Task: estimate the HSE06 result for an O$_{N}$ center (site 1 of 2) in In1 N3 Ti4 in P6$_{3}$/mmc, no. 194 (16.7% O).
Answer: calculated energy separation between the highest filled and lowest empty states 0.000 eV

Q: What does r2SCAN+SOC give for the (11$\bar{2}$0) facet of Al3 Pd4 Ti1 in R$\bar{3}$m, no. 166 (8.7 Å film)?
A: The density of states within about 0.2 eV of the Fermi energy is 0.543 states/eV per atom.

Task: estimate the HSE06 result for the (010) surface of Ba4TeI4 in C2/m (7.3 Å film).
Answer: density of states within about 0.2 eV of the Fermi energy 0.605 states/eV per atom

Task: estimate the r2SCAN+SOC result for the (100) facet of Sb1 Zr2 in I4/mmm, no. 139 (6.1 Å film).
Answer: workfunction 3.55 eV

Q: What does LDA give for a Cu$_{Mg}$ center (site 2 of 2) in Hg1 Mg1 S2 in Cm, no. 8 (1 in 8) (remark: doubtful: the moment doesn't fit the electron count, so bands are partly filled on this k-mesh)?
A: The total spin magnetic moment of the cell is 0.850 Bohr magnetons and the largest on-site spin moment is 0.255 Bohr magnetons.

Q: What does PBEsol give for a Cd$_{Ag}$ center in Ag1 Ba2 in P$\bar{3}$m1, no. 164 (1 in 9)?
A: The density of states within about 0.4 eV of the Fermi energy is 1.056 states/eV per atom.

Q: What does BEEF-vdW give for O substituting for N (site 1 of 2) in Hf8C3As2N3 in P-3m1 (16.7% O)?
A: The density of states within about 0.4 eV of the Fermi energy is 0.242 states/eV per atom.

Task: estimate the LDA result for Ni1 Sc2 in Fd$\bar{3}$m, no. 227.
Answer: calculated energy separation between the highest filled and lowest empty states 0.000 eV

Q: What does HSE06 give for the (100) facet of Al1 B1 Cu2 Se4 in I$\bar{4}$, no. 82 (5.4 Å film)?
A: The average nearest-neighbour interatomic distance is 2.129 angstrom, the extent of the slab's atomic coordinates along the surface normal is 6.118 angstrom and the minimum distance between any two atoms is 1.881 angstrom.

Q: What does HSE06 give for a neutral V$_{S}$ center (site 2 of 3) in a sheet of antimony(III) sulfide (30-atom cell) (remark: doubtful)?
A: The ionisation energy is 4.98 eV.

Q: What does r²SCAN give for a Zn$_{Al}$ center (site 2 of 4) in kyanite (Al$_{2}$SiO$_{5}$) in P$\bar{1}$, no. 2 (1 in 8)?
A: The substitutional energy is 6.50 eV.

Task: estimate the HSE12s result for Al2 Bi1 Pd9 in P4/mmm, no. 123.
Answer: density of states within about 0.4 eV of the Fermi energy 0.390 states/eV per atom

Q: What does WC give for a neutral N$_{i}$ center in Cu1 Ga1 Pd6 in P4/mmm, no. 123 (32-atom cell) (remark: doubtful: the cells may differ in a second way, such as a distortion that only some of them made, so their differences needn't come from the stated change)?
A: The density of states within about 0.4 eV of the Fermi energy is 0.856 states/eV per atom.

Q: What does r2SCAN+D3(BJ) give for a P$_{S}$ center in Mo1 S1 Te1 in P6$_{3}$mc, no. 186 (1 in 8)?
A: The cell length a is 3.364 angstrom, the lattice parameter c is 12.87 angstrom, the mean distance between the dopant and its 3 nearest neighbours is 2.407 angstrom and the relative change in volume per atom is -0.660 %.

Q: What does PBEsol give for a Sn$_{Ga}$ center (site 2 of 5) in As1 Ga5 In1 N5 in Cm, no. 8 (1 in 15)?
A: The substitutional energy is 1.68 eV.

Q: What does r2SCAN+D3(BJ) give for a two-dimensional (2D) nanosheet of Pt1 S1 Se3 Zr1 in Cm, no. 8 (2 layers) (remark: doubtful)?
A: The EA is 4.88 eV.

Q: What does LDA give for a film with its surfaces parallel to the (110) planes of Sn1 Ti2 V1 (about 12 Å thick (on the ordered crystal's own axes), with Pb for the outermost Sn)?
A: The total magnetic moment per atom is 0.01 μB/atom.

Q: What does r²SCAN give for a neutral V$_{Sc}$ center (next to 10 Cu and 8 Ni) in Cu5 Ni5 Sc2 in Pmmm, no. 47 (24-atom cell, from the pure elements)?
A: The ΔE$_{f}$ is 3.63 eV.

Q: What does PET-OMat-S (machine-learned potential) give for Cs1 In3 K1 in I4/mmm, no. 139 (remark: doubtful: the cell and its end members may not have kept one structure)?
A: The enthalpy of mixing ΔH$_{mix}$ from the I4/mmm end members Cs$_{2}$In$_{3}$ and K$_{2}$In$_{3}$ is 3.186 meV atom⁻¹.

Q: What does SevenNet-0 (machine-learned potential) give for As substituting for Se (site 2 of 7) in Be3Cd2Zn2Se7 in Cm (1 in 21)?
A: The substitutional energy is 1.41 eV.

Task: estimate the HSE06 result for Al3 La1 Sc2 in P4/mmm, no. 123.
Answer: density of states within about 0.2 eV of the Fermi energy 0.397 states/eV per atom

Q: What does PBEsol give for Te substituting for S in a sheet of InBiS (1 in 12)?
A: The ionisation energy is 4.75 eV.

Q: What does PBEsol+D3 give for BaIn2O4 in Fd-3m (remark: doubtful: it includes the strain energy of another functional's geometry)?
A: The E$_{form}$ is -2.14 eV atom⁻¹.

Task: estimate the PBEsol+DMFT result for Ca2 Cl2 Ni1 O10 Te4 in P$\bar{1}$, no. 2.
Answer: long-time d-shell moment in the paramagnet (maximum over sites) 1.864 Bohr magnetons and max. d-shell μ$_{inst}$ 1.901 Bohr magnetons